First-principles data

| Crystal | Case | Functional | Remark | Result |
|---|---|---|---|---|
| ligand redistribution TiI4(g) + Ga(CH3)3(g) → Ti(CH3)I3(g) + Ga(CH3)2I(g) | - | ωB97X-D3(BJ) | - | S(TS) − ΣS(isolated starting reactants) at 298 K and 1 bar for step 1 of 2 on the singlet path -177.1 J/(mol K); ZPE correction to the TS enthalpy relative to the isolated reactants (singlet surface, step 1 of 2) 5.2 kJ mol⁻¹ |
| the gas-phase ligand exchange PtCl2(CO)2 + GeH4 → PtHCl(CO)2 + GeH3Cl | - | ωB97X-D3(BJ) | - | S(TS) − ΣS(isolated starting reactants) at 298 K and 1 bar for step 1 of 2 on the singlet path -140.9 J/(mol K); ZPE correction to the TS enthalpy relative to the isolated reactants (singlet surface, step 1 of 2) 2.6 kJ mol⁻¹ |
| gas-phase silylation Pt(CH3)3Cp + SiH4 → Pt(SiH3)(CH3)2Cp + CH4 | - | ωB97X-D3(BJ) | - | S(TS) − ΣS(isolated starting reactants) at 298 K and 1 bar for step 1 of 2 on the singlet path -171.6 J/(mol K); ZPE correction to the TS enthalpy relative to the isolated reactants (singlet surface, step 1 of 2) 9.2 kJ mol⁻¹ |
| the gas-phase addition CrO2Cl2 + NH3 → Cr(NH2O)(OH)Cl2 | - | ωB97X-D3(BJ) | spin-contaminated | S(TS) − ΣS(isolated starting reactants) at 298 K and 1 bar for step 1 of 2 on the singlet path -131.6 J/(mol K); ZPE correction to the TS enthalpy relative to the isolated reactants (singlet surface, step 1 of 2) 5.5 kJ mol⁻¹ |
| the gas-phase protolysis Sc(acac)3 + HI → Sc(acac)2I + Hacac | Hacac: acetylacetone (enol), acac: acetylacetonate | ωB97X-D3(BJ) | - | S(TS) − ΣS(isolated starting reactants) at 298 K and 1 bar for step 2 of 2 on the singlet path -170.9 J/(mol K); ZPE correction to the TS enthalpy relative to the isolated reactants (singlet surface, step 2 of 2) 14.9 kJ mol⁻¹ |
| the gas-phase ligand exchange TaI5 + BCl3 → TaClI4 + BCl2I | - | ωB97X-D3(BJ) | - | S(TS) − ΣS(isolated starting reactants) at 298 K and 1 bar for step 2 of 2 on the singlet path -167.3 J/(mol K); ZPE correction to the TS enthalpy relative to the isolated reactants (singlet surface, step 2 of 2) -0.2 kJ mol⁻¹ |
| gas-phase ligand exchange Cu(P(CH3)3)Cp + Al(CH3)3 → Cu(P(CH3)3)(CH3) + Al(CH3)2Cp | - | ωB97X-D3(BJ) | - | S(TS) − ΣS(isolated starting reactants) at 298 K and 1 bar for step 1 of 2 on the singlet path -201.3 J/(mol K); ZPE correction to the TS enthalpy relative to the isolated reactants (singlet surface, step 1 of 2) 6.4 kJ mol⁻¹ |
| addition Ta((CH3)3CN)(N(CH3)2)3(g) + SiH2Cl2(g) → Ta(SiH2ClNC(CH3)3)(N(CH3)2)3Cl(g) | - | ωB97X-D3(BJ) | - | S(TS) − ΣS(isolated starting reactants) at 298 K and 1 bar for step 2 of 2 on the singlet path -215.2 J/(mol K); ZPE correction to the TS enthalpy relative to the isolated reactants (singlet surface, step 2 of 2) 10.5 kJ mol⁻¹ |
| the gas-phase silylation Mo(CH2CHCH2)Cp(CO)2 + SiHCl3 → Mo(SiCl3)Cp(CO)2 + CH3CHCH2 | - | ωB97X-D3(BJ) | - | entropy of the singlet-path transition state relative to the isolated reactants at 298 K and 1 bar -168.8 J/(mol K); zero-point part of the transition-state enthalpy, singlet route, relative to infinitely separated reactants -4.1 kJ mol⁻¹ |
| ligand redistribution RhF6(g) + Zn(C2H5)2(g) → Rh(C2H5)F5(g) + Zn(C2H5)F(g) | - | ωB97X-D3(BJ) | - | transition-state entropy at 298 K and 1 bar (relative to the separated reactants, quartet path, step 2 of 2) -121.3 J/(mol K); zero-point contribution to the transition-state enthalpy (relative to the separated reactants, quartet path, step 2 of 2) -15.1 kJ/mol |
| gas-phase reaction Pt(OH)F5 + H2O → Pt(OH)2F4 + HF | - | ωB97X-D3(BJ) | - | relative entropy of the step-2-of-2 transition state with respect to the separated reactants at 298 K and 1 bar, triplet pathway -125.3 J/(mol K); ZPE(TS) − ZPE(reactants), triplet path, step 2 of 2, reactants at infinite separation -0.2 kJ mol⁻¹ |
| the gas-phase ligand exchange SiH2I2 + In(CH3)3 → SiHI2CH3 + InH(CH3)2 | - | ωB97X-D3(BJ) | - | entropy of the singlet-path transition state relative to the isolated reactants at 298 K and 1 bar -199.2 J/(mol K); zero-point part of the transition-state enthalpy, singlet route, relative to infinitely separated reactants 9.1 kJ mol⁻¹ |
| gas-phase ligand exchange MoO2(acac)2 + AlCl3 → MoO2(acac)Cl + Al(acac)Cl2 | acac: acetylacetonate | ωB97X-D3(BJ) | - | entropy of the singlet-path transition state relative to the isolated reactants at 298 K and 1 bar -184.3 J/(mol K); zero-point part of the transition-state enthalpy, singlet route, relative to infinitely separated reactants 4.3 kJ mol⁻¹ |
| the gas-phase ligand exchange InCl3 + SiF4 → InCl2F + SiClF3 | - | ωB97X-D3(BJ) | - | entropy of the singlet-path transition state relative to the isolated reactants at 298 K and 1 bar -156.8 J/(mol K); zero-point part of the transition-state enthalpy, singlet route, relative to infinitely separated reactants 1.9 kJ mol⁻¹ |
| gas-phase HI activation by Pt(PF3)3 through oxidative addition to yield PtHI(PF3)3 | - | ωB97X-D3(BJ) | - | entropy of the singlet-path transition state relative to the isolated reactants at 298 K and 1 bar -136.3 J/(mol K); zero-point part of the transition-state enthalpy, singlet route, relative to infinitely separated reactants 1.4 kJ mol⁻¹ |
| the gas-phase ligand exchange W(CH3)6 + Zn(C2H5)2 → W(C2H5)(CH3)5 + Zn(C2H5)(CH3) | - | ωB97X-D3(BJ) | - | S(TS) − ΣS(isolated starting reactants) at 298 K and 1 bar for step 2 of 2 on the singlet path -220.1 J/(mol K); ZPE correction to the TS enthalpy relative to the isolated reactants (singlet surface, step 2 of 2) 10.9 kJ mol⁻¹ |
| the gas-phase protolysis RhF6 + CH3CH2OH → Rh(CH3CH2O)F5 + HF | - | ωB97X-D3(BJ) | spin-contaminated | transition-state entropy at 298 K and 1 bar (relative to the separated reactants, doublet path, step 1 of 2) -147.0 J/(mol K); zero-point contribution to the transition-state enthalpy (relative to the separated reactants, doublet path, step 1 of 2) -4.3 kJ/mol |
| the gas-phase protolysis Mo(CH2CHCH2)4 + HCl → Mo(CH2CHCH2)3Cl + CH3CHCH2 | - | ωB97X-D3(BJ) | - | S(TS) − ΣS(isolated starting reactants) at 298 K and 1 bar for step 1 of 2 on the singlet path -130.4 J/(mol K); ZPE correction to the TS enthalpy relative to the isolated reactants (singlet surface, step 1 of 2) 1.7 kJ mol⁻¹ |
| the gas-phase ligand exchange MoO2(acac)2 + SiH3N(CH3)2 → MoO2(N(CH3)2)(acac) + SiH3OC(CH3)(CHC(CH3)(O)) | acac: acetylacetonate | ωB97X-D3(BJ) | - | S(TS) − ΣS(isolated starting reactants) at 298 K and 1 bar for step 1 of 2 on the singlet path -224.3 J/(mol K); ZPE correction to the TS enthalpy relative to the isolated reactants (singlet surface, step 1 of 2) 11.4 kJ mol⁻¹ |
| the gas-phase ligand exchange WOF4 + In(CH3)3 → WO(CH3)F3 + In(CH3)2F | - | ωB97X-D3(BJ) | - | S(TS) − ΣS(isolated starting reactants) at 298 K and 1 bar for step 1 of 2 on the singlet path -193.9 J/(mol K); ZPE correction to the TS enthalpy relative to the isolated reactants (singlet surface, step 1 of 2) 6.6 kJ mol⁻¹ |
| gas-phase ligand exchange Ru(acac)3 + BH3 → RuH(acac)2 + BH2OC(CH3)(CHC(CH3)(O)) | acac: acetylacetonate | ωB97X-D3(BJ) | - | transition-state entropy at 298 K and 1 bar (relative to the separated reactants, doublet path, step 1 of 2) -152.0 J/(mol K); zero-point contribution to the transition-state enthalpy (relative to the separated reactants, doublet path, step 1 of 2) 14.5 kJ/mol |
| addition reaction CrO2Cl2 + BCl3 → CrO(BCl2O)Cl3 in the gas phase | - | ωB97X-D3(BJ) | - | S(TS) − ΣS(isolated starting reactants) at 298 K and 1 bar for step 2 of 2 on the singlet path -172.1 J/(mol K); ZPE correction to the TS enthalpy relative to the isolated reactants (singlet surface, step 2 of 2) 2.4 kJ mol⁻¹ |